First-principles data

Q: What does rigid-ion Morse (force field) give for θ-Al$_{2}$O$_{3}$(100) surface (17.2 Å thick layer)?
A: The surface formation energy is 1.73 J/m2.
Measurements on Al2O3 (phase not stated) find a mean surface energy of 0.9 J/m².